formula	space group	system	method	remark	specific surface energy [J/m²]	experimental value
wurtzite mercury(II) sulfide	-	(10-10) face, 7.2 Å film	r²SCAN+D4	doubtful: it includes the strain energy of another functional's geometry	0.3	-
CdPt3	Pm-3m	(111) surface, 6.9 Å film	DFT (PBEsol)	-	1.5	-
WSiC2	P6_3mc	(11-20) face, 4.7 Å film	MACE-MPA-0 (machine-learned potential)	-	2.1	-
MoTiC2	P-6m2	(11-20) face, 7.1 Å film	DFT (PBEsol)	-	2.4	-
Re3Co	P6_3/mmc	(10-10) face, 13.8 Å film	r²SCAN+rVV10	-	3.9	-
ordered Sc0.8Al0.2N	Immm	(010) face, 8.9 Å film	LAK	doubtful: it includes the strain energy of another functional's geometry	1.2	-
dicesium oxide (Cs2O)	R-3m	(11-20) face, 8.5 Å film	DFT (PBE)	-	0.1	-
TiAl	C2/m	(010) surface, 10.2 Å film	DFT (r2SCAN)	-	2.0	-
AlCu	R-3m	(10-10) face, 4.8 Å film	MACE-MPA-0 (machine-learned potential)	-	1.0	-
stishovite (SiO2)	P42/mnm	(110) surface, 14.8 Å film	PBE+D3(BJ)	doubtful: it includes the strain energy of another functional's geometry	1.6	SiO2 (amorphous): mean surface energy 0.26 J/m² (296 K, total surface energy, anhydrous, heat of solution)
Ru3Ga	I4/mmm	(100) surface, 7.4 Å film	MACE-MPA-0 (machine-learned potential)	-	2.1	-
AlBN2	Pmc2_1	(010) face, 10.0 Å film	PET-OMAD-S+D3(BJ) (machine-learned potential)	-	3.2	-
Fe2GeS2Se	Pc	(010) face, 5.6 Å film	DFT (PBEsol)	doubtful	1.4	-
pyrite iridium(IV) oxide	-	(110) face, 6.9 Å film	vdW-DF2	doubtful: it includes the strain energy of another functional's geometry	2.0	-
bcc elemental iron	-	(111) face, 10.5 Å film	DFT (PBE)	doubtful: it includes the strain energy of another functional's geometry	2.8	Fe (Im-3m): mean surface energy 1.95 J/m²
MgNi2O3	P-3m1	(10-10) face, 7.7 Å film	rigid-ion Morse (force field)	-	2.9	-
Ca2GaSn	Amm2	(010) face, 4.5 Å film	DFT (PBE)	doubtful: it includes the strain energy of another functional's geometry	0.8	-
CaZn2Sb2	P-3m1	(11-20) face, 4.4 Å film	PET-OMat-S (machine-learned potential)	-	0.4	-
Co3Ag	I4/mmm	(100) face, 5.5 Å film	DFT (r2SCAN)	doubtful: it includes the strain energy of another functional's geometry	1.7	-
Al3P2As	P3m1	(11-20) face, 3.9 Å film	DFT (PBE)	-	0.6	-
TiW2	Fmmm	(100) surface, 4.8 Å film	SevenNet-l3i5 (machine-learned potential)	-	3.9	-
TiMoN2	P-6m2	(11-20) face, 7.2 Å film	DFT (PBEsol)	-	2.4	-
In2AuSb3	Imm2	(010) face, 20.9 Å film	PET-OMAD-S (machine-learned potential)	-	0.4	-
ilmenite nickel titanium trioxide	-	(0001) face, 9.2 Å film	PET-OMat-S (machine-learned potential)	-	1.1	-